{"compound": "HfZrO4", "space_group": "Pc", "system": "complex of a gallium-for-hafnium substitution and a titanium-for-hafnium substitution (GaHf–TiHf), ordered alloy, ground-state structure in each charge state", "method": "HSE", "remark": "the pair may not be bound; the supercell may bias an open shell's anisotropy; not checked against measurements", "∂E^f/∂ε_biax, (001) plane, tensile ε > 0, q = -3, EF = VBM [meV/%]": -74, "dE_f/dε (uniaxial stress ∥ [100], tensile ε > 0, q = -3, EF = E_VBM) [meV/%]": 18}
{"compound": "HCl on NiSi2(111) with Si termination and an Ni precoverage of 15.6 per nm²", "system": "surface cell area 1.15 nm²", "method": "rev-vdW-DF2", "remark": "this method missed its lab check on clean surfaces; it binds differently on the clean surface", "ΔE_ads relative to the clean surface (positive = weaker adsorption) [eV]": -0.21}
{"compound": "amorphous In-Ga oxide (In:Ga = 1:2)", "system": "Ga atom (neighbours O at 1.81, 1.88 and 2.11 Å; H at 1.63 Å; nearest metal Ga at 2.63 Å; 1.62 Å from the defect) at an O vacancy holding one H (charge 0; as H on metal; the missing O was bonded to 3 Ga; nearest metals Ga at 1.6 Å, Ga at 1.9 Å, Ga at 2.3 Å, In at 3.3 Å and In at 3.7 Å)", "method": "LAK on r²SCAN geometries", "remark": "not checked against measurements; a learned potential made the glass; it may ionize in a larger cell; the isotropic part lacks core polarization; this form is never the stable one in HSE06", "⁶⁹Ga Fermi-contact hyperfine constant [MHz]": 235, "⁶⁹Ga principal HFCC (smallest in magnitude) [MHz]": 196, "⁶⁹Ga HFC tensor principal value of intermediate magnitude [MHz]": 202, "largest-magnitude principal value of the ⁶⁹Ga hyperfine tensor [MHz]": 308}
{"compound": "F-43m AlP host with zinc incorporated at 1.56% of the aluminum lattice positions (3.8×10²⁰ cm⁻³)", "system": "periodically repeated neutral dopants, lattice constants fixed at the undoped r2SCAN values, no SOC", "method": "r²SCAN", "remark": "not checked against measurements", "Fermi level position below the valence band maximum [eV]": 0.077, "depth of the Fermi level below the CBM [eV]": 1.950}
{"compound": "Pca2₁ Hf0.25Zr0.75O2 with 6.25% Si on the cation sites", "system": "fully relaxed Zr23Hf7Si2O64 supercell, one special quasi-random structure", "method": "r²SCAN+rVV10", "remark": "a more distorted form of the stress-free polar phase is lower", "mean static relative permittivity at constant strain": 27.5, "εa at fixed strain (static, long axis)": 20.0, "ε22^S (static)": 29.6, "static dielectric constant along the polar c axis at fixed strain": 32.8}
{"compound": "In2O3 (amorphous)", "system": "reaction In-O + H2S → In-SH + H-O of one molecule with one In-O bond, lowest among the bonds of this kind examined", "method": "r²SCAN on r²SCAN+rVV10 geometries", "remark": "the same calculation in r2SCAN+rVV10 missed its lab check on reaction energies; a learned potential made the glass; the search is unsure in glasses with a metal; includes a lasting rearrangement of the glass", "reaction energy ΔE referenced to the isolated molecule and the bare glass, negative if favorable [eV]": 1.30}
{"compound": "reaction Ni(PF3)* → Ni* + PF3* on Ni-terminated δ-Ni2Si(100) (axes b < a < c) precovered with 8.6 SiCl per nm²", "system": "surface cell area 1.05 nm²", "method": "harmonic transition-state theory on rev-vdW-DF2", "remark": "this method missed its lab check on clean surfaces' barriers; the layer rearranges into a higher form than its reference, and a lower one may exist; the layer has a lower arrangement that the search missed", "base-10 logarithm of the forward reaction rate constant in s⁻¹ at 200 °C": 10.4, "base-10 logarithm of the forward reaction rate constant in s⁻¹ at 300 °C": 11.0, "base-10 logarithm of the forward reaction rate constant in s⁻¹ at 400 °C": 11.4}
{"compound": "zircon (ZrSiO4)", "system": "complex of a nitrogen-for-oxygen substitution and a nitrogen-for-oxygen substitution (NO–NO), charge-state-specific ground-state geometry", "method": "r²SCAN", "remark": "not checked against measurements", "lowest eigenvalue of the elastic dipole tensor in charge state 0 (positive for lattice expansion) [eV]": -4.8, "intermediate eigenvalue of the elastic dipole tensor in charge state 0 (positive for lattice expansion) [eV]": 4.9, "largest principal value of the elastic dipole tensor in charge state 0 (positive for lattice expansion) [eV]": 9.6}
{"compound": "4H-SiC(000-1), with one H on each top C atom, after replacing 3.1 H per nm² by Cl", "system": "reaction H(surface) + 1/2 Cl2(g) → Cl(surface) + 1/2 H2(g), 0.98 nm² cell", "method": "RPBE//r²SCAN+rVV10", "remark": "r2SCAN+rVV10 missed its lab check on metals; on the hexagonally stacked one of this polytype's two terraces", "avg. reaction energy, zero to current coverage [eV]": 0.08}
{"compound": "orthorhombic antipolar Hf0.5Zr0.5O2 (space group No. 61, Pbca) containing barium on 6.25% and niobium on 12.5% of its cation sites", "system": "fully relaxed Hf13Zr13Nb4Ba2O64 supercell, one special quasi-random structure", "method": "DFT-LDA", "remark": "not checked against measurements", "energy difference from the polar Pca2_1 phase, E − E(Pca2_1) [meV per formula unit]": -19.5}
{"compound": "amorphous In-Zn oxide (In:Zn = 1:2)", "system": "In atom (bonded to 6 O; 2.40 Å from the defect) at an O vacancy holding two H (charge +2; as one H on metal and a hydroxyl; the missing O was bonded to 1 In and 3 Zn; nearest metals Zn at 1.7 Å, In at 1.9 Å, Zn at 2.2 Å, Zn at 2.7 Å and In at 3.3 Å)", "method": "LAK on r²SCAN geometries", "remark": "such values missed their lab check, which had only other elements; a learned potential made the glass", "QCC C_Q for In-115 [MHz]": -82}
{"compound": "the aqueous cleavage of the Ge-Ge bond of Ge(OGeH3)(GeH3)2-GeH3 (a cluster model of germanium under its native oxide) by OH⁻", "system": "3 further explicit waters, etchant at 1 mol/L, direct path with no adduct", "method": "ωB97M-V/SMD//B3LYP-D4", "remark": "this method missed its lab check; a structure keeps a stray imaginary mode", "ΔG of the intermediate vs. separated reactants (bond broken, new group bound to the center, 25 °C) [kJ mol⁻¹]": 55.3}
{"compound": "inward diffusion of O at the Si-terminated IrSi(011) surface", "system": "axes b < a < c, the most weakly bound atom of an adsorbed layer of 5.1 O atoms/nm² (4 per cell), with the others left on the surface, from its most stable site on the surface to that up to 2.15 Å deep", "method": "r²SCAN+rVV10 on rescaled rev-vdW-DF2 geometries", "remark": "not checked against measurements; the layer reconstructs the surface, and other reconstructions may be lower; metastable, as a structure with a displaced host atom lies lower; a whole plane shifted sideways, so it may depend on the slab's size; the saddle leads to a state with another adatom moved", "overall classical barrier height (ZPE excluded) [eV]": 1.37}
{"compound": "hydrogen-terminated silicon (110) surface (one H per topmost atom) after replacing 0.8 hydrogen atoms per square nanometer with fluorine", "system": "recoil ejection of SiF from the surface, SiF group with 3 Si–Si bonds to the solid and its Si at 1.31 Å below the outermost atom, launched as a whole along the outward normal, 1.25 nm² surface cell, T = 0 K", "method": "r²SCAN", "remark": "this method missed its lab check on differences between elements' cohesive energies", "ΔE for removal of neutral SiF to infinity (all atoms frozen) [eV]": 6.62}
{"compound": "bare Al(111)", "system": "C atom (in C8H13Pt; bonded to 3 H and Pt; one of 2 alike) of the adsorbed product of the step Pt(MeCp)Me3 → Pt(MeCp)Me2* + Me*, coverage 0.91 per nm²", "method": "PBEsol ΔSCF on r²SCAN+rVV10 geometries", "remark": "not checked against measurements; the product may have lower forms", "C 1s binding energy plus the adsorbate-free surface's work function, minus the 1s binding energy of C bonded to 3 H and Pt in gas-phase Pt(MeCp)Me3 [eV]": -1.36}
{"compound": "Al2SiO5 (amorphous)", "system": "reaction Al-O + HCl → Al-Cl + H-O of one molecule with one Al-O bond, for one 1.75 Å bond chosen as representative, with 4 O around the Al under attack and 1 Si plus 2 Al around the leaving O, at 116° and 150° to the bond", "method": "r²SCAN+rVV10", "remark": "barely checked against measurements; a learned potential made the glass; probably about 0.2 eV too low, to judge by coupled cluster on molecules; the search is unsure in glasses with a metal; the attacked bond doesn't fully break; a higher saddle may lie on the way", "energy of the transition state with respect to the separated reactants (free molecule and glass) [eV]": 4.11, "Ea (from the molecule's lowest state next to the bond) [eV]": 0.55}
{"compound": "InF3 bulk phase", "space_group": "R-3c", "system": "etch reaction InF3(s) + 2 Htfac(g) → InF(tfac)2(g) + 2 HF(g) (tfac = trifluoroacetylacetonate)", "method": "HSE06-D3(BJ)//r²SCAN+rVV10", "remark": "only r2SCAN+rVV10 has a lab check's verdict", "energy change of the overall reaction per etched atom [eV]": 2.05}
{"compound": "A-type La2O3", "system": "nickel-for-lanthanum substitution (NiLa), charge -1, spin 1, about C3v symmetry, nucleus: La with 7 O at 2.37 to 2.86 Å, 3.94 Å from the atom with the most spin, mean of 6 alike", "method": "r²SCAN on HSE06 geometries", "remark": "hardly checked against measurements for such a metal; the isotropic part lacks core polarization", "A_iso(¹³⁹La) [MHz]": 3.60, "¹³⁹La dipolar hyperfine term A_dip (A∥ = A_iso + 2A_dip) [MHz]": 0.58}
{"compound": "adsorbate-free Ru(0001)", "system": "band of the C-O stretch of CO bonded to Ru (one mode per cell) at the reacting site after the step Ni(CO)4 → Ni(CO)3* + CO*, cell area 1.0 nm²", "method": "GGA-PBEsol", "remark": "the product may have lower forms", "average bond length for the stretching mode [Å]": 1.159}
{"compound": "AlN(10-10) (bare)", "system": "band of the Al-N stretch of N bonded to Al and two C (mixed with the symmetric N-C stretch of CH3 bonded to N; one mode per cell) at the reacting site after the step SiMe3(NMe2) → SiMe3* + NMe2*, cell area 0.9 nm²", "method": "r²SCAN+rVV10", "remark": "the product may have lower forms", "average bond length for the stretching mode [Å]": 1.829, "k∥ (Cartesian, interatomic, along the bond) [eV/Å²]": 15.1, "participation of the named motion in the band [%]": 55}
{"compound": "Ge dangling bond bonded to two Si atoms and one Ge atom near the interface between SiO2 and fully relaxed Si0.5Ge0.5(001)", "system": "0.5 Å into the Si0.5Ge0.5 from interface 2, total charge 0, reaction: Ge• + H2O → Ge-OH + H", "method": "HSE06 + transition-state theory with a kT/h prefactor", "remark": "one path at one site in one model; the released atom ends up bonded, not free; not checked against measurements", "common logarithm of the forward rate coefficient in s⁻¹, with zero-point correction, at 125 °C": -0.7, "common logarithm of the forward rate coefficient in s⁻¹, with zero-point correction, at 400 °C": 5.1, "log10 of the backward rate constant in s⁻¹, including ZPE correction, at 125 °C": 2.8, "log10 of the backward rate constant in s⁻¹, including ZPE correction, at 400 °C": 7.1}
{"compound": "Cl/Mo(100) at a coverage of 7.6 atoms/nm²", "system": "recoil ejection of Cl from the surface, Cl recoil perpendicular to and away from the surface, outermost site, 2 Cl–Mo surface bonds, cell area 0.79 nm², 0 K", "method": "PBEsol on r²SCAN geometries", "remark": "the same calculation in r2SCAN missed its lab check on differences between elements' cohesive energies", "neutral Cl removal energy at frozen geometry [eV]": 4.67}
{"compound": "monoclinic ZrO2", "space_group": "P21/c", "system": "complex of a niobium-for-zirconium substitution and interstitial hydrogen (Nb_Zr–H_i), q = 0", "method": "r²SCAN", "remark": "such values missed their lab check", "mean initial-state O 1s binding energy shift of 3 atoms at 3.0 Å from the defect centre, relative to the pristine crystal [eV]": -0.01, "O 1s EB(defective) − EB(pristine) in the initial-state picture for an atom 3.6 Å from the defect centre [eV]": 0.00, "O 1s EB(defective) − EB(pristine) in the initial-state picture for an atom 4.4 Å from the defect centre [eV]": 0.10}
{"compound": "transition state in the aqueous oxidation of the Ge-H bond of GeH3-H by peracetic acid with HF", "system": "3 further explicit waters, etchant at 1 mol/L, its parts already together, one-step oxidation; at this point: Ge-O forms, H-O forms, Ge-H breaks, O-O breaks and H transfer", "method": "B3LYP-D4/C-PCM", "Ge(central)–H(leaving) bond length [Å]": 1.640, "unsigned wavenumber of the imaginary mode [cm-1]": 811, "forming Ge–O bond distance [Å]": 2.992, "angle θ between the incipient bond and the bond to the leaving group (LG) [degrees]": 7}
{"compound": "low-cristobalite SiO2(101) with 4.9 NH2 per square nanometre", "system": "etch step (*O)3Si(OH) + H2O(g) + H2O(g) → (*O)2Si(OH)2 + *OH + H2O(g) (H2O breaking the Si-O back bond, with a second H2O as the proton's relay), 1.63 nm² surface cell", "method": "HSE06-D3(BJ)//r²SCAN+rVV10 with a CCSD(T) cluster correction", "remark": "r2SCAN+rVV10 missed its lab check on barriers; a lower path may exist; the surface is metastable, as it has a lower form", "forward barrier from the adsorbed state [eV]": 1.94, "ETS (relative to separated reactants) [eV]": 0.85, "transition-state energy relative to the adsorbed products [eV]": 0.58}
{"compound": "(100) ScF3 at the fivefold site", "system": "ligand transfer F* + TiCl4 → Cl* + TiFCl3, which hands Cl to a top Sc atom (originally bonded to 5 F; already with 2 Cl in place of as many F), 1.62 nm² surface cell", "method": "r²SCAN+rVV10", "remark": "other bonds change too; the saddle covers only part of the step", "zero-point vibrational energy correction to the barrier from the adsorbed state [eV]": 0.00, "zero-point energy correction to the transition-state energy, relative to the separated reactants [eV]": 0.02}
{"compound": "reaction Ti(CH3CH(CH3)O)4* → Ti(CH3CH(CH3)O)3(CH3C(CH3)O)* + H* on Si-terminated C54-TiSi2(111) precovered with 7.7 Cl per nm²", "system": "surface cell area 1.82 nm²", "method": "r²SCAN+rVV10//rev-vdW-DF2", "remark": "the same calculation in rev-vdW-DF2 missed its lab check on clean surfaces' barriers; the surface itself rearranges; the layer rearranges into a higher form than its reference, and a lower one may exist; may include a further rebuilding of the surface; it binds differently on the clean surface", "change in transition-state energy from the clean surface, with both energies relative to the gas [eV]": 1.51}
{"compound": "extra Co atom in phosphosilicate glass with one P to eight Si", "system": "averaged over the lowest-energy site in each cell", "method": "PBEsol on r²SCAN geometries", "remark": "not checked against measurements; the glass is a bond-switching model", "charge-state transition level (2+/+) referenced to the VBM [eV]": 1.58, "charge-state transition level (+/0) referenced to the VBM [eV]": 3.11, "charge-state transition level (0/-) referenced to the VBM [eV]": 3.69}
{"compound": "cubic Y2O3", "space_group": "Ia-3", "system": "Zn migration by the vacancy mechanism, path: the lowest for long-range travel, on Y's site, paired with a vacancy of Y, charge -4", "method": "HSE", "remark": "the pair may not be bound; not checked against measurements", "activation energy for migration [eV]": 2.52}
{"compound": "Hf in place of one N atom 0.8 Å below the N-terminated ε-TaN(10-11) surface", "system": "Hf relaxes off the site", "method": "rev-vdW-DF2", "remark": "this method missed its lab check on pure metals; reference state: metastable, as a structure with a displaced host atom lies over 1 eV lower", "segregation energy ΔE_seg referenced to a like site 4.8 Å beneath the surface (negative values favour this site) [eV]": -8.57}
{"compound": "chlorinated α-Al2O3(0001), with 5.1 terminal Cl and 5.1 bridging OH per nm²", "system": "N atom (in C4H13N2Si; bonded to 2 C and Si) of the adsorbed product of the step O-H* + SiH(NMe2)3 → O-SiH(NMe2)2* + HNMe2, adsorption density 0.73 nm⁻²", "method": "r²SCAN ΔSCF on r²SCAN+rVV10 geometries", "remark": "its lab check passed, but had no case like this; the product may have lower forms", "N 1s binding energy (referenced to the vacuum level of the adsorbate-free surface, calibrated to one measured line) [eV]": 405.34}
{"compound": "Ti2AlC", "space_group": "P63/mmc", "system": "vacancy-assisted antimony migration, replacing aluminum, with an aluminum-site vacancy as its partner", "method": "r²SCAN", "Sb magnetic moment at the saddle point [μB]": 0.03, "relaxation volume ΔV_rel at the transition state [Å^3]": 4.4, "minimum Sb-Ti distance at the transition state [Å]": 2.87, "minimum Sb-Al distance at the transition state [Å]": 2.98}